First-principles data

Crystal, Space group, System, Functional, Remark, Integrated spin density summed over all N sites [electrons], Integrated spin density summed over all Sb sites [electrons], Integrated spin density summed over all Si sites [electrons]
β-Si3N4, P63/m, "Sb on N's site, charge -1, spin 1/2, on the N site with 3 Si at a mean 1.74 Å, about Cs symmetry", hybrid DFT (HSE06), this charge is never the stable one, 0.37, 0.01, 0.62